Computed values

MnZnF4 (010) in P21/c, 4.8 Å thick film / PBEsol+SOC (remark: not the ground state) / highest spin moment of any atom 4.527 Bohr magnetons / largest single-atom μ_orb (magnitude) 0.000 Bohr magnetons
KIrF6 in R-3m, (11-20) surface, 11.4 Å film / HSE06 hybrid DFT / highest spin moment of any atom 1.112 Bohr magnetons
ZnMoF6 in R-3 / DFT (PBEsol) / highest spin moment of any atom 1.234 Bohr magnetons
NiTeO2 in P1, neutral O vacancy (site 7 of 8), 32-atom cell / DFT (PBEsol) / highest spin moment of any atom 1.107 Bohr magnetons
Pt3Ni5 in Cmmm, neutral O interstitial (O_i), 32-atom supercell / HSE06 hybrid DFT / highest spin moment of any atom 1.340 Bohr magnetons
delafossite CuGaO2, Zr incorporated on the Cu sublattice (ZrCu), x_Zr = 14.3% / HSE06 hybrid DFT (remark: doubtful: differences from other cells or methods may come from unequal k-meshes, smearings or other settings) / highest spin moment of any atom 0.696 Bohr magnetons
NaMn3O6 in C2/m / DFT (PBEsol) / highest spin moment of any atom 2.325 Bohr magnetons
In8Al15GeAs20Sb4 in P3m1 / AM05 (remark: doubtful: the moment doesn't fit the electron count, so bands are partly filled on this k-mesh) / highest spin moment of any atom 0.095 Bohr magnetons
BaMnP2Se8 in P-3 / Hartree-Fock / highest spin moment of any atom 4.580 Bohr magnetons
NaFeGe2O6 in C2/c / r2SCAN meta-GGA (remark: not the ground state) / highest spin moment of any atom 4.047 Bohr magnetons; vs lab value: ordered moment = 2.55 μB (monoclinic pyroxene, for Fe, 1.6 K, incommensurate helical model, not yet saturated, neutron powder diffraction)
MnAu4Ag in P4/mmm, (101) surface, 9.4 Å film / DFT (PBEsol) (remark: not the ground state) / highest spin moment of any atom 4.039 Bohr magnetons
Cs2ReFBr5 (100) in I4mm, 14.9 Å thick film / r2SCAN meta-GGA (remark: not the ground state) / highest spin moment of any atom 1.622 Bohr magnetons
CrTi2MoN4 (11-20) in P3m1, 5.6 Å thick film / HSE06 hybrid DFT / highest spin moment of any atom 2.463 Bohr magnetons
monoclinic wolframite-type CuWO4 (010), 11.0 Å thick film / HSEsol (remark: not the ground state) / highest spin moment of any atom 0.804 Bohr magnetons
Cd5Zn2S4Se3 in R3m, neutral Cd vacancy (site 5 of 5), 42-atom cell / optB88-vdW / highest spin moment of any atom 0.003 Bohr magnetons
ScMnO3 in P21/c / DFT (PBEsol) (remark: not the ground state) / highest spin moment of any atom 3.319 Bohr magnetons; vs lab value: ScMnO3 (hexagonal YMnO3 type, P63cm): ordered moment = 4 μB (for Mn, approximate, neutron diffraction)